First-principles data

Crystal & Space group & System & Functional & Energy relative to the WC type structure [meV/atom] \\
\hline
δ-NbN & - & - & MACE-MPA-0 (machine-learned potential) & 158.4 \\
MoP & No. 194 & wurtzite-type initial configuration & PET-OMat-S (machine-learned potential) & 583.8 \\